DFT results

crystal, space group, case, method, result
Al₂Mo₃W₂, "R-3m, no. 166", -, DFT-r2SCAN, average volume per atom 15.5 Å^3/atom
CsAgC₂, "P4₂/mmc, no. 131", "As incorporated on the C sublattice (As_C), 1 of 16 replaced", r²SCAN+D3(BJ), substitution energy E_sub 1.57 eV
Bi₈Te₃SeS₂, "Pm, no. 6", -, r²SCAN+D3(BJ), mean Se–neighbor distance (3 nearest neighbors) 2.882 Å; mean Te–neighbor distance (3 nearest neighbors) 3.049 Å
RuCo4NiCu2, Immm, -, DFT-r2SCAN, net magnetization 1.20 μ_B/atom